Formula; Space group; Functional; εs
BeAlF₅; P321, no. 150; r2SCAN+rVV10; 4
huntite-type YGa₃(BO₃)₄; R32, no. 155; r2SCAN; 15
NaCuThTeS2; Cmcm; r2SCAN; 13
NaDyTi₂O₆; R3, no. 146; r2SCAN; 41
KAuTe; Pmma; r2SCAN+rVV10; 12
Na₃GaAl₂F₁₂; C2, no. 5; r2SCAN; 7
GeOSe; Cmc2₁, no. 36; r2SCAN+rVV10; 8
Sb(TeO₃)F; P2₁, no. 4; r2SCAN+D4; 15